Simulation summary

Task: estimate the DFT (r2SCAN) result for C2 La1 Rh1 in P41, no. 76.
Answer: plasma energy 0.41 eV, √⟨v_F²⟩ 1.41 ×10⁵ m/s, product of electrical resistivity ρ and carrier mean free path λ 455 ×10⁻¹⁶ Ω m², min. plasma freq. 0.27 eV, ħω_p (max) 0.46 eV and figure of merit ρλ along the optimal transport axis 372 ×10⁻¹⁶ Ω m²

Task: estimate the DFT (r2SCAN) result for In2CrPuO8 in Cmmm.
Answer: hole mass along the a-axis 1.4 m_e, hole effective mass along b 4.8 m_e and mh* along c 5.0 m_e

Q: What does DFT (r2SCAN) give for Ag2 Al1 Au4 Ca1 in R-3m, no. 166?
A: The Bader volume averaged over Ca sites is 12.1 Å³, the Bader volume averaged over Ag sites is 17.4 Å³, the Bader volume averaged over Au sites is 23.2 Å³ and the Bader volume averaged over Al sites is 7.5 Å³.

Q: What does DFT (r2SCAN) give for Cr1 Sn2 in Fddd, no. 70?
A: The ⟨q_Bader⟩(Cr) is 0.43 e and the ⟨q_Bader⟩(Sn) is -0.21 e.

Task: estimate the r²SCAN+rVV10 result for C30H26Cu3N4O10 in P-1, no. 2.
Answer: opposite-spin valence band edge below the VBM 0.06 eV and width of the fully spin-polarized energy window above the CBM 0.26 eV

Q: What does DFT (r2SCAN) give for Cu2 La1 Sb1 Sn1 in P4/nmm, no. 129?
A: The plasma energy is 2.75 eV, the √⟨v_F²⟩ is 7.46 ×10⁵ m/s, the product of electrical resistivity ρ and carrier mean free path λ is 54.3 ×10⁻¹⁶ Ω m², the min. plasma freq. is 1.20 eV, the ħω_p (max) is 3.26 eV and the figure of merit ρλ along the optimal transport axis is 40.8 ×10⁻¹⁶ Ω m².

Task: estimate the r²SCAN+rVV10 result for C5H4INO in Pna21, no. 33.
Answer: abs(CQ) for N 3.97 MHz, N NQR frequency ν_NQR (highest line) 3.07 MHz, electric field gradient Vzz at I 106 ×10²¹ V/m², asymmetry parameter η of the I EFG tensor 0.17, abs(CQ) for I 1770 MHz and I NQR frequency ν_NQR (highest line) 528 MHz

Task: estimate the DFT (r2SCAN) result for In2 Pd2 Zn1 in P-3m1, no. 164.
Answer: Pd-4d N(EF) per eV per Pd atom 0.16, Zn-3d N(EF) per eV per Zn atom 0.008, In-5s N(EF) per eV per In atom 0.065 and In-5p N(EF) per eV per In atom 0.35

Task: estimate the r²SCAN+rVV10 result for Bi3 Sb1 Se6 in P21/m, no. 11.
Answer: ⟨q_Bader⟩(Bi) 1.13 e, ⟨q_Bader⟩(Sb) 1.01 e and ⟨q_Bader⟩(Se) -0.73 e

Q: What does DFT (r2SCAN) give for Ag1 Pd14 Ti1 in P4/mmm, no. 123?
A: The volume-normalised absorption cross-section of a small spherical particle in water over 400–700 nm is 14 μm²/μm³ and the volume-normalised absorption cross-section of a small spherical particle in water over 700–1350 nm is 3.0 μm²/μm³.

Task: estimate the DFT (r2SCAN) result for K1 Na2 O3 P1 S1 in Cm, no. 8.
Answer: K 3p PDOS per atom integrated over occupied states 6.0, VBM-referenced center of mass of the occupied K 3p partial DOS -12.32 eV, P 3p PDOS per atom integrated over occupied states 1.4, VBM-referenced center of mass of the occupied P 3p partial DOS -5.38 eV, O 2p PDOS per atom integrated over occupied states 5.1 and VBM-referenced center of mass of the occupied O 2p partial DOS -2.68 eV

Q: What does r²SCAN+rVV10 shifted to the HSE06 gap give for In1 S3 Sc1 in P21/m, no. 11?
A: The RI (long-wavelength limit) is 2.42, the optical permittivity ε_opt is 5.86, the refractive index at 589 nm is 2.59, the long-wavelength refractive-index anisotropy is 0.104, the birefringence Δn at 589 nm is 0.128 and the νd is 10.

Q: What does r²SCAN+U+rVV10 give for Br6 Mn1 Na1 Tl1 in P312, no. 149?
A: The largest local spin moment inside an integration sphere is 4.53 Bohr magnetons.

Q: What does r²SCAN+rVV10 give for Cl18 Lu1 Nb6 in R-3, no. 148?
A: The elastic constant C11 is 44.8 GPa, the elastic constant C12 is 6.6 GPa, the elastic constant C13 is 14.5 GPa, the elastic constant C33 is 54.7 GPa, the elastic constant C44 is 21.1 GPa and the elastic constant C14 is -7.3 GPa.

Q: What does DFT (r2SCAN) give for Ca2RhZn3Ge4 in P-4m2?
A: The L* is 77, the color coordinate a* is 4, the CIELAB yellow-blue coordinate b* is -2 and the CIELAB chroma C* is 5.

Q: What does DFT (r2SCAN) give for Sr2CaLaIr in P4/mmm?
A: The real permittivity ε′ at 633 nm is -1.6 and the absorptive part ε2 of the complex permittivity for 633 nm light is 11.